Y₂Pt₂In (Cmmm, #65) by DFT (r2SCAN) -> electrons per atom (filled shells, Y 4d) 2.0, band centre from the Fermi level (filled shells, Y 4d) -2.86 eV, electrons per atom (filled shells, Pt 5d) 9.0, band centre from the Fermi level (filled shells, Pt 5d) -3.53 eV, electrons per atom (filled shells, In 5s) 1.2, band centre from the Fermi level (filled shells, In 5s) -5.81 eV
ordered CuI₀.₅Cl₁.₅ (Pm, #6) by r2SCAN+U+rVV10 -> electrons per atom (filled shells, Cu 3d) 9.5, band centre from the valence band top (filled shells, Cu 3d) -3.87 eV, electrons per atom (filled shells, I 5p) 5.2, band centre from the valence band top (filled shells, I 5p) -2.39 eV, electrons per atom (filled shells, Cl 3p) 5.5, band centre from the valence band top (filled shells, Cl 3p) -3.23 eV
Pd₈InTe₂ (C2/m, #12) by DFT (r2SCAN) -> electrons per atom (filled shells, Pd 4d) 9.3, band centre from the Fermi level (filled shells, Pd 4d) -2.74 eV, electrons per atom (filled shells, In 5s) 1.1, band centre from the Fermi level (filled shells, In 5s) -6.34 eV, electrons per atom (filled shells, In 5p) 2.0, band centre from the Fermi level (filled shells, In 5p) -3.61 eV
MnScInS3 (Cmcm) by DFT (r2SCAN) -> electrons per atom (filled shells, Mn 3d) 5.3, band centre from the valence band top (filled shells, Mn 3d) -3.21 eV, electrons per atom (filled shells, Sc 3d) 1.6, electrons per atom (filled shells, In 5s) 1.8, band centre from the valence band top (filled shells, In 5s) -3.49 eV, electrons per atom (filled shells, In 5p) 1.0
CuMgPt2O6 (Cmmm) by r2SCAN+U -> electrons per atom (filled shells, Cu 3d) 9.2, band centre from the valence band top (filled shells, Cu 3d) -4.41 eV, electrons per atom (filled shells, Pt 5d) 7.6, band centre from the valence band top (filled shells, Pt 5d) -4.09 eV, electrons per atom (filled shells, O 2p) 5.0, band centre from the valence band top (filled shells, O 2p) -4.32 eV
RbRhF₄ (I4/mcm, #140) by DFT (r2SCAN) -> electrons per atom (filled shells, Rb 4p) 6.0, band centre from the valence band top (filled shells, Rb 4p) -9.43 eV, electrons per atom (filled shells, Rh 4d) 7.0, band centre from the valence band top (filled shells, Rh 4d) -2.16 eV, electrons per atom (filled shells, F 2p) 5.6, band centre from the valence band top (filled shells, F 2p) -4.43 eV
La2Be2O5 (C2/c) by DFT (r2SCAN) -> electrons per atom (filled shells, La 5d) 1.1, band centre from the valence band top (filled shells, La 5d) -2.52 eV, electrons per atom (filled shells, La 4f) 0.2, band centre from the valence band top (filled shells, La 4f) -1.66 eV, electrons per atom (filled shells, O 2p) 4.9, band centre from the valence band top (filled shells, O 2p) -2.15 eV
Ca2PdAuN (P4/mmm) by DFT (r2SCAN) -> electrons per atom (filled shells, Pd 4d) 9.0, band centre from the Fermi level (filled shells, Pd 4d) -3.25 eV, electrons per atom (filled shells, Au 5d) 9.9, band centre from the Fermi level (filled shells, Au 5d) -4.62 eV, electrons per atom (filled shells, N 2p) 4.5, band centre from the Fermi level (filled shells, N 2p) -3.41 eV
CaNi₂Zn₅ (Immm, #71) by DFT (r2SCAN) -> electrons per atom (filled shells, Ni 3d) 9.1, band centre from the Fermi level (filled shells, Ni 3d) -1.74 eV, electrons per atom (filled shells, Zn 3d) 10, band centre from the Fermi level (filled shells, Zn 3d) -7.38 eV
HfTaMoIr (F-43m) by DFT (r2SCAN) -> electrons per atom (filled shells, Hf 5d) 3.0, band centre from the Fermi level (filled shells, Hf 5d) -3.14 eV, electrons per atom (filled shells, Ta 5d) 3.8, band centre from the Fermi level (filled shells, Ta 5d) -3.08 eV, electrons per atom (filled shells, Mo 4d) 5.5, band centre from the Fermi level (filled shells, Mo 4d) -2.23 eV
HgFeCl14 (C2) by r2SCAN+rVV10 -> electrons per atom (filled shells, Hg 5d) 9.9, band centre from the valence band top (filled shells, Hg 5d) -5.75 eV, electrons per atom (filled shells, Fe 3d) 6.0, band centre from the valence band top (filled shells, Fe 3d) -3.81 eV, electrons per atom (filled shells, Cl 3p) 5.2, band centre from the valence band top (filled shells, Cl 3p) -2.12 eV
LaYNBr₃ (C2/m, #12) by r2SCAN+rVV10 -> electrons per atom (filled shells, La 5d) 1.5, band centre from the valence band top (filled shells, La 5d) -2.30 eV, electrons per atom (filled shells, La 4f) 0.2, band centre from the valence band top (filled shells, La 4f) -1.28 eV, electrons per atom (filled shells, Y 4d) 1.6, band centre from the valence band top (filled shells, Y 4d) -2.24 eV
AuBrF2 (Pnna) by r2SCAN+rVV10 -> electrons per atom (filled shells, Au 5d) 8.9, band centre from the valence band top (filled shells, Au 5d) -3.35 eV, electrons per atom (filled shells, Br 4p) 5.0, band centre from the valence band top (filled shells, Br 4p) -2.55 eV, electrons per atom (filled shells, F 2p) 5.6, band centre from the valence band top (filled shells, F 2p) -2.47 eV
C₁₃H₁₀ClNO (P1̄, #2) by r2SCAN+rVV10 -> electrons per atom (filled shells, N 2p) 3.8, band centre from the valence band top (filled shells, N 2p) -5.95 eV, electrons per atom (filled shells, Cl 3p) 5.1, band centre from the valence band top (filled shells, Cl 3p) -3.33 eV
YPtGa₃ (I4mm, #107) by DFT (r2SCAN) -> electrons per atom (filled shells, Ga 4p) 2.2, band centre from the Fermi level (filled shells, Ga 4p) -3.64 eV
La₂NiRhZn₄ (Amm2, #38) by DFT (r2SCAN) -> electrons per atom (filled shells, La 5d) 2.7, band centre from the Fermi level (filled shells, La 5d) -2.43 eV, electrons per atom (filled shells, La 4f) 0.2, band centre from the Fermi level (filled shells, La 4f) -1.58 eV, electrons per atom (filled shells, Ni 3d) 9.0, band centre from the Fermi level (filled shells, Ni 3d) -1.83 eV
TiVSe₄ (C2/m, #12) by r2SCAN+rVV10 -> electrons per atom (filled shells, Ti 3d) 2.7, band centre from the Fermi level (filled shells, Ti 3d) -2.76 eV, electrons per atom (filled shells, V 3d) 3.7, band centre from the Fermi level (filled shells, V 3d) -2.19 eV, electrons per atom (filled shells, Se 4p) 4.4, band centre from the Fermi level (filled shells, Se 4p) -2.92 eV
CaCo₄As₂ (P4₂/mnm, #136) by DFT (r2SCAN) -> electrons per atom (filled shells, Co 3d) 7.8, band centre from the Fermi level (filled shells, Co 3d) -2.34 eV, electrons per atom (filled shells, As 4s) 1.7, band centre from the Fermi level (filled shells, As 4s) -12.00 eV, electrons per atom (filled shells, As 4p) 4.2, band centre from the Fermi level (filled shells, As 4p) -4.12 eV
TlMnHfS₃ (Cmcm, #63) by DFT (r2SCAN) -> electrons per atom (filled shells, S 3p) 4.7, band centre from the Fermi level (filled shells, S 3p) -4.52 eV
V₁₂MnGa₃ (Pmmm, #47) by DFT (r2SCAN) -> electrons per atom (filled shells, Ga 4p) 2.7, band centre from the Fermi level (filled shells, Ga 4p) -2.92 eV
Ba3Lu2TcO9 (P-3m1) by DFT (r2SCAN) -> electrons per atom (filled shells, Tc 4d) 4.3, band centre from the Fermi level (filled shells, Tc 4d) -5.53 eV, electrons per atom (filled shells, O 2p) 5.0, band centre from the Fermi level (filled shells, O 2p) -3.10 eV
AlNS₂Cl₆ (P2₁/m, #11) by r2SCAN+rVV10 -> electrons per atom (filled shells, Cl 3p) 5.3, band centre from the valence band top (filled shells, Cl 3p) -1.61 eV
ZrTi₂AgN (P4/mmm, #123) by DFT (r2SCAN) -> electrons per atom (filled shells, Zr 4d) 3.0, band centre from the Fermi level (filled shells, Zr 4d) -2.21 eV, electrons per atom (filled shells, Ti 3d) 2.8, band centre from the Fermi level (filled shells, Ti 3d) -1.70 eV, electrons per atom (filled shells, Ag 4d) 9.7, band centre from the Fermi level (filled shells, Ag 4d) -5.15 eV
RhPoCl (C2/m) by r2SCAN+rVV10 -> electrons per atom (filled shells, Rh 4d) 8.1, band centre from the valence band top (filled shells, Rh 4d) -1.93 eV, electrons per atom (filled shells, Po 6p) 3.8, band centre from the valence band top (filled shells, Po 6p) -3.04 eV, electrons per atom (filled shells, Cl 3p) 5.4, band centre from the valence band top (filled shells, Cl 3p) -4.26 eV